Calculated properties

[r2SCAN+rVV10] Bi₄(P₂Se₆)₃ (P2₁/c): computed least direct gap = 1.54 eV, computed band gap with spin-orbit coupling = 1.17 eV
[r²SCAN] La₂MgRhO₆ (P-1): states at the Fermi level = 0.29 per eV per atom
[r2SCAN shifted to the HSE06 gap] Mg(NO₃)₂ (Pa-3): onset of direct absorption at 10 per μm = 6.88 eV, direct absorption at 589 nm = 0.00 per μm, efficiency of an ideal solar cell 0.5 μm thick by direct absorption = 0.0 %
[r2SCAN+rVV10] Fr₂AgScCl₆ (Fm-3m): electron density of states mass = 21 m_e, effective density of conduction states at 300 K = 2.4e+21 per cm³, distance to the next conduction band = 0.00 eV, hole mass = 1.2 m_e, hole density of states mass = 9.0 m_e, effective density of valence states at 300 K = 6.8e+20 per cm³
[r²SCAN] Y₆Rh₂Au (Immm): mean Bader charge (Y) = 1.20 e, mean Bader charge (Rh) = -2.26 e, mean Bader charge (Au) = -2.68 e
[r²SCAN] Pd₈AuSb₂ (Cm): mean Bader basin volume (Pd) = 16.4 Å³, mean Bader basin volume (Au) = 19.6 Å³, mean Bader basin volume (Sb) = 17.1 Å³
[r2SCAN+U] SrMnAsO₆ (P312): energy of formation = -1.96 eV per atom
[r²SCAN] WRhIr4 (Cmmm): states at the Fermi level = 0.56 per eV per atom